Simulation summary

vacuum-separated HfO₂ (011) slab containing 8 cation planes and constructed from the non-centrosymmetric orthorhombic structure (space group Pca2_1), polar axis c, with 1 × (O replaced by N on the positive face and H⁺ added on the negative face) per 37 Å² cell; r2SCAN+rVV10 (remark: not checked against measurements; sensitive to the arrangement of H; the k-mesh can miss a band edge); electron affinity of the P+ face measured from the bulk E_C 1.45 eV; EA (bulk band edge, negative polar face) 1.16 eV